formula  case  theory  shortest Pd–N(amine) bond length [Å]  longest bond length from Pd to the ligand's amine N [Å]  d_min(Pd–O_carboxyl) [Å]  maximum Pd–O(carboxyl) bond distance [Å]
aqueous [Pd(C10H12N2O8)]²⁻  square planar, singlet, ligand bound by 2 amine N and 2 carboxyl O; ligand, in any protonation state: ethylenediaminetetraacetate  B3LYP-D4/C-PCM with no outer waters  2.035  2.041  2.049  2.068